| crystal | space group | method | total magnetic moment per atom [μB/atom] |
|---|---|---|---|
| rhombohedral LaErPAs | R3m | DFT-PBE | 0.71 |